Simulation summary

HISS + one-dimensional multiphonon theory with HSE06 coupling gives Cu on Hf's site in monoclinic HfO2 in P21/c (net spin 1 μB at charge 0 and 2 μB at charge -1, in a metastable form at charge 0) (remark: the same atoms are lower as another defect; may be a broken-symmetry spin state; the spin is unsure; the host also self-traps holes; other routes probably dominate; such values missed their lab check badly, and real capture can be far faster) a hole-capture cross section of the -1 charge state at 300 K, direct multiphonon process of 2.8e-15 cm².